Task: estimate the r²SCAN+rVV10 result for a loss peak (mostly the scissor of NH2 bonded to Ga) in the infrared difference spectrum (after less before, reacting groups only, field normal to the surface, 20 cm-1 line width) of the step N-H* + SiMe3(NMe2) → N-SiMe3* + HNMe2 on (NH<sub>2</sub> + H)/GaN(10-10) at full coverage (one NH<sub>2</sub> atop each surface Ga, one H atop each surface N) (1.0 nm² cell) (remark: not checked against measurements; the product may have lower forms).
Answer: infrared (IR) absorption intensity lost per simulation cell, as for one line of the same height 17 km/mol

Q: What does HSE06 at r²SCAN's lattice give for a defect pair of a magnesium-on-zirconium substitution and a silicon-on-zirconium substitution (Mg<sub>Zr</sub>–Si<sub>Zr</sub>) in monoclinic ZrO<sub>2</sub> (P2<sub>1</sub>/c, monoclinic) (charge -2, C1 symmetry, local vibrational mode: the 3rd highest of 3, mainly a stretch of O-Si) (remark: its lab check passed, but had no case like this; the structure may be metastable in r2SCAN)?
A: The vibrational frequency in the harmonic approximation is 887 1/cm.

Task: estimate the PBEsol on HSE06 geometries result for an interstitial hydrogen atom (H<sub>i</sub>) in Ge (at the measured lattice, charge 0, spin 1/2, about D3d symmetry, nucleus: Ge with 4 Ge at 2.45 Å, 6.95 Å from the atom with the most spin, mean of 6 alike) (remark: this charge is never the stable one; probably depends on the cell's size; the isotropic part lacks core polarization).
Answer: isotropic component of the germanium-73 hyperfine tensor -6.39 MHz and anisotropic ⁷³Ge hyperfine coupling constant b (A∥ = a + 2b) -0.03 MHz

Task: estimate the DFT (r2SCAN) result for a defect pair of a carbon-on-nitrogen substitution and a sulfur-on-nitrogen substitution (C<sub>N</sub>–S<sub>N</sub>) in AlN (charge 0, Cs symmetry).
Answer: average C–Al bond length over 4 bonds to the defect C 1.893 Å and net integrated spin magnetization 0 μ_B

Task: estimate the LAK on r²SCAN geometries result for InGaZnO<sub>4</sub> (space group R3m) with 4% W substitution on the Ga sublattice (4.9×10²⁰ cm⁻³) (crystal with Ga and Zn in separate layers, periodic array of neutral dopants, at the undoped r2SCAN lattice, site symmetry 3m, no spin-orbit coupling) (remark: not checked against measurements; another form is close in energy, and other methods may prefer it).
Answer: Fermi level position above the conduction band edge of the undoped host in the rigid-band approximation (RBA) at the same electron count 0.762 eV and DOS at the Fermi level in the rigid-band approximation (undoped host, same electron density) 1.2e+21 per eV per cm³

Task: estimate the DFT (r2SCAN) result for a Ga atom (bonded to 4 O; 3.55 Å from the defect) at an O vacancy (charge +2; the missing O was bonded to 2 In and 1 Ga; nearest metals Ga at 2.2 Å, In at 2.5 Å, Ga at 2.5 Å, In at 2.9 Å and In at 3.5 Å) in amorphous ternary oxide containing indium and gallium in a mole ratio of 1 to 2 (remark: such values missed their lab check; a learned potential made the glass).
Answer: NQCC C_Q for Ga-71 18.4 MHz and quadrupole asymmetry parameter η 0.61

Q: What does HSE06 (partly with r²SCAN force constants) + T-matrix give for B on Hf's site in monoclinic HfO2 (P21/c) (charge -1, B relaxed off the site, like an interstitial beside a vacancy) (remark: not checked against measurements; the defect's scattering is probably a little low; a charged defect's resonance can depend on the cell's size; the host's anharmonic force constants fit less well than usual)?
A: The ν<sub>res</sub>, lowest resonant scattering frequency of phonons, sharp or broad, from phase shifts is 4.3 THz.

Q: What does r²SCAN with HSE06 band edges give for a nickel-on-aluminum substitution (Ni<sub>Al</sub>) in ordered AlSb<sub>0.125</sub>As<sub>0.875</sub> (F-43m, cubic) (an ordered alloy, on the 16e site with 3 As + 1 Sb neighbours at a mean 2.49 Å, with the pure elements as reservoirs) (remark: not checked against measurements)?
A: The formation energy with the Fermi level at midgap is 2.00 eV and the defect charge state q (E<sub>F</sub> at midgap) is -1 e.

Q: What does HSE06-D3(BJ)//r²SCAN+rVV10 give for the etch step (*Si)2SiI2 + I2(g) → (*Si)SiI3 + *SiI (I2 breaking the Si-Si back bond; once the site has reacted with 1 HI) on Si(111) surface with each topmost Si atom bonded to one H atom (1.15 nm² cell) (remark: not checked against measurements)?
A: The reactant adsorption energy (negative if bound) is -0.72 eV.

Q: What does CCSD(T)//ωB97X-D3(BJ) give for the protolysis reaction AlH(CH<sub>3</sub>)<sub>2</sub>(g) + CH<sub>3</sub>CH(CH<sub>3</sub>)OH(g) → Al(CH<sub>3</sub>CH(CH<sub>3</sub>)O)(CH<sub>3</sub>)<sub>2</sub>(g) + H<sub>2</sub>(g)?
A: The ΔH of reaction at 298 K is -135.4 kJ mol⁻¹.

Task: estimate the hybrid DFT (HSE06) result for a defect pair of gallium on the arsenic site and a nitrogen-on-arsenic substitution (Ga<sub>As</sub>–N<sub>As</sub>) in GaAs (charge +1, spin 1/2, about C1 symmetry, nucleus: As with 4 Ga at 2.44 to 2.47 Å, 4.16 Å from the atom with the most spin).
Answer: quadrupole coupling constant e²qQ/h of ⁷⁵As 14.5 MHz, η 0.31, spin-up minus spin-down electron count in the atom's Voronoi cell 0.044 electrons, s-orbital spin population in the atom's PAW sphere 0.001 electrons, local p-channel spin population (PAW-sphere projection) 0.024 electrons and N<sub>d</sub>↑ − N<sub>d</sub>↓ in the atom's PAW sphere 0.001 electrons

Q: What does hybrid DFT (HSE06) give for interstitial P in rhombohedral LaAlO3 (R-3c)?
A: The P–O nearest-neighbour bond length for charge +5 is 1.51 Å, the P–O nearest-neighbour bond length for charge +3 is 1.57 Å, the P–O nearest-neighbour bond length for charge +1 is 1.73 Å and the P–O nearest-neighbour bond length for charge -1 is 1.64 Å.

Task: estimate the optB86b-vdW on r²SCAN geometries result for an indium-on-nickel substitution (In<sub>Ni</sub>) in NiSi<sub>2</sub> (Fm-3m, cubic) (remark: not checked against measurements).
Answer: solution energy of In relative to bulk In and bulk Ni 4.95 eV

Q: What does DFT (r2SCAN) give for Ar bound to the Al vacancy in IrAl (Pm-3m, cubic) (Ar next to 8 Ir and 6 Al, including the vacancy's formation, Ar taken from Ar gas, removed Al referred to the pure element) (remark: not checked against measurements; the real crystal is probably full of vacancies, unlike this ideal one)?
A: The heat of solution without zero-point correction is 8.98 eV and the heat of solution with zero-point correction is 9.03 eV.

Q: What does DFT (r2SCAN) give for an O atom (bonded to 3 Ga; 3.66 Å from the defect) at interstitial H (charge -1; as a hydroxyl; nearest metals Ga at 2.4 Å, Ga at 2.7 Å, In at 2.8 Å, In at 3.0 Å and Ga at 3.1 Å) in amorphous mixed oxide of indium, gallium and zinc in the atomic proportions 1:4:1 (remark: not checked against measurements; a learned potential made the glass; metals trap two of the electrons, and in HSE06 such forms are almost never as stable as charge +1; without the cell's charged background, about 0.2 eV higher per unit of positive charge; with the core hole its sign may differ)?
A: The O 1s BE shift (initial state only) vs. mean O BE of the defect-free film is -0.21 eV and the defect-induced initial-state shift in the O 1s binding energy of the same atom is 0.15 eV.

Task: estimate the HSE06 on r²SCAN geometries result for heavily bromine-doped ZnSe (F-43m, 1.4×10²¹ dopant atoms/cm³ on 6.25% of the selenium sites) (periodic array of neutral dopants, at the undoped r2SCAN lattice, no spin-orbit coupling) (remark: not checked against measurements).
Answer: number of conduction-band electrons per donor 1 and calculated E<sub>g</sub> (undoped host) 2.377 eV

Q: What does DFT (r2SCAN) give for diffusion of the interstitial B in bulk MnP-type NiSi (remark: not checked against measurements)?
A: The migration energy barrier is 0.95 eV.

Task: estimate the r²SCAN-D4/SMD//B3LYP-D4 result for H<sub>3</sub>O⁺-mediated In–As bond hydrolysis in In(OH)<sub>2</sub>(H<sub>2</sub>O)–AsH<sub>2</sub> (InAs cluster model) in aqueous solution (4 further explicit waters, etchant at 1 mol/L, hydrolysis) (remark: this method missed its lab check; includes the metal's uptake of water; the metal may hold too few waters).
Answer: complexation free energy at 25 °C (reactant complex minus separated reactants) -51.6 kJ mol⁻¹, Gibbs energy of the first transition state relative to the separated reactants, 3 H transfers, 25 °C 31.2 kJ mol⁻¹, ΔG(intermediate) vs. separated reactants (bond intact, no new ligand on the metal except H2O, 25 °C) -14.4 kJ mol⁻¹, G<sub>rel</sub>(TS2) at 25 °C (In–As bond rupture, isolated reactants = 0) 12.3 kJ mol⁻¹ and G(product complex) − G(separated reactants) at 25 °C -12.5 kJ mol⁻¹

Task: estimate the all-electron r²SCAN ΔSCF on r²SCAN+rVV10 geometries result for a Ga atom (bonded to 2 C and Cl) of gaseous chlorodimethylgallium (GaMe2Cl) (isolated molecule) (remark: its lab check passed, but lacked some of these elements).
Answer: Ga 2p3/2 BE shift vs. Ga with 3 C neighbors in gaseous Me3Ga 1.05 eV

Q: What does DFT-PBEsol give for wurtzite ZnO alloyed with Na and Sc at 8.33% and 8.33% of the cation sites, respectively (stress-free, one quasi-random Zn40Na4Sc4O48 cell, single domain) (remark: not checked against measurements)?
A: The e<sub>33</sub> is 1.33 C/m2, the e<sub>31</sub> is -0.59 C/m2, the e<sub>15</sub> is -0.43 C/m2 and the effective e<sub>31</sub> of a clamped film is -1.38 C/m2.

Q: What does DFT (r2SCAN) give for a lithium-on-aluminum substitution (Li<sub>Al</sub>) in ordered Ga<sub>0.75</sub>Al<sub>0.25</sub>P (P-43m, cubic) (an ordered alloy) (remark: the spin is unsure; this charge state isn't settled)?
A: The Li local moment for q = 0 (PAW sphere) is 0.04 μ_B.

Task: estimate the r²SCAN on HSE06 geometries result for a copper-on-silicon substitution (Cu<sub>Si</sub>) in 3C-SiC (F-43m, cubic) (3C polytype, charge 0, spin 3/2, about Td symmetry, nucleus: Si with 4 C at 1.86 to 1.89 Å, 3.09 Å from the atom with the most spin, mean of 12 alike).
Answer: spin-up minus spin-down electron count in the atom's Voronoi cell 0.010 electrons

Q: What does DFT (r2SCAN) give for an O atom (bonded to 2 In and 2 Ga; 3.93 Å from the defect) at an O vacancy (charge 0; the missing O was bonded to 4 In; nearest metals In at 1.8 Å, In at 2.0 Å, In at 2.4 Å, In at 2.6 Å and In at 3.3 Å) in amorphous ternary oxide containing indium and gallium in a mole ratio of 3 to 1 (remark: not checked against measurements; a learned potential made the glass; it may ionize in a larger cell; with the core hole its sign may differ)?
A: The O 1s BE shift (initial state only) vs. mean O BE of the defect-free film is 0.60 eV and the defect-induced initial-state shift in the O 1s binding energy of the same atom is 0.07 eV.

Task: estimate the r²SCAN+rVV10 result for a polar Pca2_1 HfO<sub>2</sub>(001) slab between the (110) faces of two molybdenum electrodes shorted together (8 cation planes thick, bcc Mo strained to fit the film, abrupt single-domain model, polarization counted from cubic fluorite, polarized from bottom to top, with one O moved from the film's outermost layer into the electrode at the bottom interface, one per 79 Å², neutral cell) (remark: this method missed its lab check).
Answer: O transfer energy from the film into the electrode 3.02 eV